PET-OMat-S (machine-learned potential) predicts that a 2D sheet of SnPtSe4 (space group C2/m) (1-layer slab) (remark: doubtful: it includes the strain energy of another functional's geometry) has a formation enthalpy of -0.39 eV/atom.
DFT-PBE gives the (001) surface of perovskite BaZrS3 (space group Pnma) (10.6 Å film) a CBM depth below vacuum of 4.75 eV.
DFT-PBEsol gives the (0001) surface of 4H-Ge (space group P63/mmc) (13.2 Å film, hydrogen-capped) a nucleus-to-nucleus film thickness excluding hydrogen atoms of 10.55 Å and a minimum pair distance r_min (H atoms omitted) of 2.442 Å.
DFT-PBEsol predicts that the (100) surface of ordered NbAs0.5P0.5 (space group Pmm2) (film thickness 11.8 Å) has an avg. NN distance rNN of 2.513 Å, a film thickness t from the outermost nuclear positions of 10.37 Å and a separation of the closest pair of atoms of 2.365 Å.
PET-OMAD-S (machine-learned potential) predicts that gallane (GaH3) (space group Fd-3m) has a formation enthalpy of 0.20 eV/atom.
DFT-PBE predicts that PbSiGe2 (space group Cm) has a density of 5.846 g/cm^3, an avg. NN distance rNN of 2.516 Å, a lattice parameter a of 14.02 Å, a b-axis length of 4.199 Å, a unit-cell parameter c of 7.443 Å and an interaxial angle β in the conventional cell of 99.33 deg.
PET-OMat-S (machine-learned potential) predicts that H_i^{0} in TiTaSi2 (space group R-3m) (28-atom host supercell, chemical potentials taken from the elemental phases) has a ΔEf of 0.89 eV.
DFT-PBEsol gives the (001) surface of MoCo2B4 (space group Immm) (film thickness 12.4 Å) a work function φ of 5.14 eV.